Calculated properties

tetragonal yttrium oxide chloride, at 600 K; DFT (r2SCAN); cutoff frequency for 50% of the phonon heat transport in 100 nm grains: 123 cm^-1; cutoff frequency for 90% of the phonon heat transport in 100 nm grains: 454 cm^-1
MgAl2Te3Se (space group P1), at 600 K; r2SCAN+rVV10; cutoff frequency for 50% of the phonon heat transport in 100 nm grains: 41 cm^-1; cutoff frequency for 90% of the phonon heat transport in 100 nm grains: 89 cm^-1
Ba2O5Sc2 (space group Pnma), at 300 K; DFT (r2SCAN); cutoff frequency for 50% of the phonon heat transport in 100 nm grains: 60 cm^-1; cutoff frequency for 90% of the phonon heat transport in 100 nm grains: 372 cm^-1
As4Ba2In2Sr (space group C2/m), at 300 K; r2SCAN+rVV10; cutoff frequency for 50% of the phonon heat transport in 100 nm grains: 44 cm^-1; cutoff frequency for 90% of the phonon heat transport in 100 nm grains: 101 cm^-1